Calculations on a Ga atom (bonded to 5 O; 3.84 Å from the defect) at an O vacancy (charge +2; the missing O was bonded to 3 Ga; nearest metals Ga at 1.6 Å, Ga at 2.0 Å, Ga at 2.1 Å, In at 2.9 Å and Ga at 3.6 Å) in amorphous In-Ga mixed oxide with a molar In-to-Ga ratio of 1:5 with r2SCAN (remark: such values missed their lab check; a learned potential made the glass) yield a C_Q(⁷¹Ga) of 13.6 MHz and a η (EFG) of 0.68.
With r2SCAN, we obtain for Sn-site vanadium in cassiterite (tin(IV) oxide) (spin-polarized, total moment 1 μB at charge state 0 and 2 μB at charge state -1) (remark: one charge would lose its carrier to a band; from an extrapolated curve; such barriers missed their lab check, and real ones can be far lower) a Marcus activation energy for electron capture by the defect in charge state 0 of 0.54 eV and a Marcus barrier for hole capture in charge state -1 of 0.98 eV.
Calculations on Co on B's site in BN in F-43m (net spin 2 μB at charge 0 and 3 μB at charge -1) with r2SCAN yield an offset ΔQ of the potential energy curve minima for charge states 0 and -1 of 0.57 amu^½ Å and a largest shift in atomic position between the relaxed 0 and -1 charge states of 0.06 angstrom.
Calculations on an O atom (bonded to 2 In, 1 Ga and 1 Zn; 2.90 Å from the defect) at an O vacancy holding one H (charge -1; as H on metal; the missing O was bonded to 3 In and 1 Ga; nearest metals Ga at 2.0 Å, In at 2.3 Å, In at 2.3 Å, In at 2.4 Å and Ga at 2.8 Å) in amorphous In-Ga-Zn-O (In:Ga:Zn = 2:3:1) with LAK on r²SCAN geometries (remark: such values missed their lab check; a learned potential made the glass; it may ionize in a larger cell; metals trap two of the electrons, and in HSE06 such forms are almost never as stable as charge +1; includes a lasting rearrangement of the glass) yield a ¹⁷O quadrupolar coupling constant C_Q of 3.20 MHz.
Calculations on gaseous Sc(iPr)Cl2⁻ (doublet, rearranged, anion of: dichloro(isopropyl)scandium) with ωB97X-D3(BJ) yield a closest Sc-C distance of 2.260 angstrom and a closest Sc-Cl distance of 2.413 angstrom.
Calculations on CH3CH(CH2)CH3 adlayer on Al-terminated D0_23 ZrAl3(110) (slab cell with a surface area of 1.47 nm²) with rev-vdW-DF2 yield a surface work function at 0.7 adsorbates/nm² of 4.14 eV, an average Bader charge per adsorbate at a coverage of 0.7 nm⁻² of -0.75 e, a surface work function at 1.4 adsorbates/nm² of 4.23 eV, an average Bader charge per adsorbate at a coverage of 1.4 nm⁻² of -0.72 e, a surface work function at 2.0 adsorbates/nm² of 4.11 eV and an average Bader charge per adsorbate at a coverage of 2.0 nm⁻² of -0.73 e.
Calculations on the reaction Si-OH + H2S → Si-SH + H2O of one molecule with one Si-OH bond in amorphous SiO2 network averaging 1/6 OH group per Si atom (model stoichiometry Si36O75H6) (at a 1.61 Å scissile bond chosen as representative, where the attacked silicon has 4 O ligands and the leaving oxygen binds 1 H and 1 Si at 117° to the bond) with r²SCAN+rVV10 (remark: this method missed its lab check on reaction energies; the glass is a bond-switching model) yield an E(reacted glass) + E(gas-phase by-product) − E(pristine glass) − E(gas-phase reactant) of 0.78 eV.
Calculations on the band of the O-H stretch of hydrogen-bonded OH bonded to Hf and Si (one mode per cell) at the reacting site before the step O-HfCl3* + H2 → O-HfHCl2* + HCl (earlier: HfCl4 binds at O-H and loses Cl as HCl) on alpha-cristobalite SiO2 (101) surface carrying 4.9 × 10¹⁴ single silanols/cm² (1.6 nm² per periodic cell) with PBEsol (remark: not checked against measurements) yield an out-of-plane IR intensity per cell of 2.2 km/mol.
With HSE06, we obtain for O_i–Si_C in 4H-carborundum (charge-state-specific ground-state geometry) (remark: not checked against measurements) a ΔV_rel (q = +2, EF = EV) of 16.8 Å³, a ΔV_rel (q = +2, EF = EC) of 17.5 Å³, a rate of change of the formation energy with equibiaxial tensile strain in (001), charge +2, Fermi level at the top of the valence band of -394 meV/%, a strain derivative of the defect formation energy for uniaxial stress along [100] (tensile strain positive), charge state +2, EF at the VBM, minimum over defect orientations of -270 meV/% and a maximum strain derivative of the defect formation energy over orientations, uniaxial tension along [100], charge state +2, Fermi level at the VBM of 46 meV/%.
With r²SCAN+rVV10, we obtain for the reaction Ge-Ge + HF → Ge-F + H-Ge of one molecule with one Ge-Ge bond in GeSe (amorphous) (at one 2.5 Å bond picked for a low product, with the attacked Ge bonded to 3 Se and 1 Ge, and the leaving Ge to 4 Ge at angles of 82°, 107° and 112° to the bond) (remark: a learned potential made the glass) a theoretical band gap at Γ of the host cell before the molecule is added of 0.94 eV, a theoretical Eg(Γ) of the cell in the reactant complex of 0.97 eV, a theoretical Eg(Γ) at the transition state of 1.07 eV and a theoretical HOMO–LUMO gap of the product cell at Γ of 1.09 eV.
Calculations on Ni_i–Ga_Si in Si (elemental silicon) (charge 0, spin 1/2, about Cs symmetry, nucleus: Ga with 4 Si at 2.36 to 2.55 Å and 1 Ni at 2.37 Å, part of the defect, 2.37 Å from the atom with the most spin) with PBEsol on HSE06 geometries (remark: the isotropic part lacks core polarization) yield a gallium-69 contact hyperfine constant of 2.57 MHz and a ⁶⁹Ga anisotropic hyperfine parameter b (A∥ = a + 2b) of 25.3 MHz.
Calculations on the aqueous cleavage of the Ge-O bond of Ge(OH)3-OSiH3 (a cluster model of SiGe's oxide) by acid hydrolysis with H3O⁺ (2 further explicit waters, etchant at 1 mol/L, an alternative to the lowest path found, associative path) with ωB97M-V/C-PCM//B3LYP-D4 (remark: this method missed its lab check; probably too high, as the hydronium must stay beside the bond) yield a free energy of activation ΔG_act (25 °C, max. rise from reactants or any prior minimum) of 66.9 kJ mol⁻¹.
With r2SCAN, we obtain for N_O–F_O in hafnon (hafnium(IV) silicate) (charge-state-specific ground-state geometry) (remark: the pair may not be bound; its two charges lie on unlike sites or axes; not checked against measurements) a transition level ε(+2/+1) measured from the VBM of 0.04 eV, a pressure coefficient of ε(+2/+1) − EV of 1 meV/GPa and a shift per unit pressure of the (+2/+1) trap depth measured from the conduction band edge, EC − ET of 23 meV/GPa.
With optB88-vdW//rev-vdW-DF2, we obtain for AlH3(N(CH3)3) adsorbed on Al/Sc-terminated Al3Sc(111) precovered with 2.5 acac per nm² (2.03 nm² cell, acac: acetylacetonate) (remark: the same calculation in rev-vdW-DF2 missed its lab check on clean surfaces; it may split as it lands) a surface binding energy of the adsorbate, Eb (negative if bound) of -0.95 eV.
Calculations on the gas-phase reaction CoCp(CO)2 + SiF(OSiH3)3 → CoF(CO)2 + Si(OSiH3)3(cyclo[CHCHCHCHCH]) (second reactant: a molecular model of a fluoride; surface modeled: silica) with PBE0-D3(BJ)//ωB97X-D3(BJ) (remark: not checked against measurements; another of the model's groups binds in the highest saddle, which may lie too low) yield a ΔHTS (298 K, singlet, step 2 of 2, vs. separated reactants) of 206.4 kJ mol⁻¹.
With RPBE//r²SCAN+rVV10, we obtain for the etch step (*Ge)GeF3 + *Ge-F → *Ge + *Ge + GeF4(g) (GeF4 leaving, with a neighbour's F; once the site has reacted with 2 F2) on Si0.5Ge0.5(100)-(2×1), with one F on each dimer atom (1.22 nm² cell) (remark: r2SCAN+rVV10 missed its lab check on barriers; a higher saddle may lie on the way; one random arrangement of the alloy; the saddle covers only a later part of the step) an activation energy of 0.99 eV and an overall barrier including desorption (largest rise from any state to a later one) of 0.99 eV.
Calculations on a single W adatom on W(110) with Au in a quarter of its top layer with r²SCAN+rVV10 (remark: the added element's arrangement is assumed) yield a dTS(ad–W), shortest, lowest-barrier hop of 2.36 angstrom, a vertical distance above the clean surface's outermost atom at the saddle of the minimum-barrier hop of 1.27 angstrom, a q_Bader at the saddle point of the easiest hop of 0.14 e and a magnitude of the adatom's Hirshfeld spin moment at the transition state of the lowest-barrier hop of 0.00 μB.
With HSE06 on r²SCAN geometries, we obtain for a Zn atom (bonded to 4 O at 1.94 to 2.00 Å) in amorphous In-Zn mixed oxide with a molar In-to-Zn ratio of 1:2 (undefected host, quenched structure no. 3) (remark: such values missed their lab check; a learned potential made the glass) a ⁶⁷Zn quadrupole coupling constant (C_Q) of -6.1 MHz.
Calculations on a H_O center in monoclinic gallium sesquioxide (+1 charged defect at the triply coordinated O position with two Ga neighbors on tetrahedral sites) with HSE06 (partly with r²SCAN force constants) + T-matrix (remark: not checked against measurements; the defect's scattering is probably a little low; a charged defect's resonance can depend on the cell's size) yield a lowest phonon scattering resonance frequency (sharp or broad) from phase-shift analysis of 3.2 THz.
Calculations on a H_i center in cuprite (red copper oxide) (N↑ − N↓ equivalent to 1 μB at q = 0 and 0 μB at q = -1, higher-lying local minimum at q = 0) with HISS (remark: this method missed its lab check) yield a transition level ε(0/−1) measured from the VBM of 1.33 eV and a transition level ε(0/−1) measured down from the CBM of 1.53 eV.
With r²SCAN+rVV10//rev-vdW-DF2, we obtain for CHOH(ads) → COH(ads) + H(ads) on RuAl(110) with mixed Al/Ru termination (remark: the same calculation in rev-vdW-DF2 missed its lab check; the saddle is mainly another motion than the bond's breaking; the slab's lower magnetic state isn't used) an activation barrier relative to the adsorbed reactant of 0.36 eV.
With r²SCAN+rVV10, we obtain for the reaction Cu* + N2H4(g) → Cu(N2H4)* at a top Cu atom (originally bonded to 3 Cl) on CuCl (110) surface (1.60 nm² slab cell) (remark: not checked against measurements; the whole slab distorted, so it may not be the real surface) an energy change on ligand uptake of -1.06 eV.
Calculations on the reaction H2O2* → 2 OH* on Pt(111) with optB88-vdW//rev-vdW-DF2 (remark: not checked against measurements) yield a reaction energy for separately adsorbed reactants and products of -1.61 eV.
With r2SCAN, we obtain for interstitial O in the HfSiO4/Si(001) interface region (0.8 Å into the Si from interface 2, the lower (001) face of Si against HfSiO4, bonded to 2 Si at charge 0, bonded to 1 Hf + 1 Si at charge -2) (remark: one site in one model; shallow levels aren't counted) a thermodynamically stable charge state across the entire band gap of Si of 0.00 e.
Calculations on the breaking of the Si-O bond in a cluster model of SiO2, SiF3-OSi(OH)3, by H3PO4 with H3O⁺ participation in the aqueous phase (3 additional explicit water molecules, 1 M preassociated etchant, associative pathway) with ωB97M-V/SMD//B3LYP-D4 (remark: this method missed its lab check; in ωB97M-V/SMD it lies below a neighboring minimum, so is no barrier from that side) yield a first transition-state free energy with respect to infinitely separated reactants (silicon–oxygen bond formation and hydrogen transfer, 25 °C) of 28.8 kJ mol⁻¹.
Calculations on an O_Sb center in GaSb (gallium(III) antimonide) (relaxed off-site O configuration, -1 charge state) with r2SCAN yield an off-centre shift of oxygen relative to the lattice site of 0.81 angstrom.
With RPBE, we obtain for a single Co adatom on Cu(111) with Sn in a quarter of its top layer (remark: not checked against measurements; the added element's arrangement is assumed) an Ed (hopping, easiest direction) of 0.407 eV.
Calculations on the cleavage of the Ga–N bond by aqueous HF2⁻ in the GaCl2(H2O)-NHGa(OH)2(H2O) cluster model of GaN (pathway with the entering group first bound to the metal, at 1 M etchant with 3 more explicit waters) with ωB97M-V/C-PCM//B3LYP-D4 (remark: this method missed its lab check; the change with temperature is unreliable; the metal has fewer neighbors than in many solids, so may react far more easily than its film; the metal may hold too few waters; ωB97M-V's barriers on metals are below measured ones; forms with a further bridge, which can be much lower, were left out) yield a common logarithm of the transition-state theory (TST) rate per bond per second in 1 molar etchant at 80 °C of 6.7.
Calculations on the reaction Ti(N(CH3)2)2Cl2(g) + 4 Si2H6(g) → TiSi2(s) + 2 CH3NCH2(g) + 2 SiH3Cl(g) + 2 H2(g) + 4 SiH4(g) with optB88-vdW//rev-vdW-DF2 (remark: this method missed its lab check, putting depositions too far uphill) yield a reaction energy without zero-point or thermal corrections of 2.57 eV, a free energy of reaction, ΔGr, at 200 °C and a partial pressure of 1 bar for each gas of -0.60 eV, a free energy of reaction, ΔGr, at 300 °C and a partial pressure of 1 bar for each gas of -1.15 eV and a free energy of reaction, ΔGr, at 400 °C and a partial pressure of 1 bar for each gas of -1.71 eV.
With LAK on r²SCAN geometries, we obtain for wurtzite CdSe (P63mc) with Ga on 2.78% of the Cd sites (4.9×10²⁰ cm⁻³) (periodic array of neutral dopants, at the undoped r2SCAN+rVV10 lattice, no spin-orbit coupling) (remark: not checked against measurements) a theoretical host bandgap before doping of 1.471 eV.
Calculations on an Os_Ti center in rutile titanium(IV) oxide (charge +1, spin 3/2, about D2h symmetry, nucleus: Ti with 6 O at 1.89 to 2.01 Å, 3.02 Å from the atom with the most spin, mean of 2 alike) with HSE06 yield a spin density integrated over the atom's Voronoi cell of 0.006 electrons, a PAW-sphere s spin population of the atom of 0.003 electrons, a p-orbital spin population in the atom's PAW sphere of 0.002 electrons and a d-orbital spin population in the atom's PAW sphere of 0.002 electrons.
With r2SCAN, we obtain for F on O's site in amorphous InGaZnO4 of low density (5.53 g/cm³) (at an O site originally bonded to Ga at 1.87 Å, In at 2.11 Å, In at 2.24 Å, In at 2.42 Å) (remark: a learned potential made the glass; not checked against measurements; one site in one model; includes a lasting rearrangement of the glass) a Fermi level, counted upwards from the conduction band minimum, at which the ion takes two electrons and parts into a neutral O vacancy and a distant ion (charge +1) of 0.69 eV.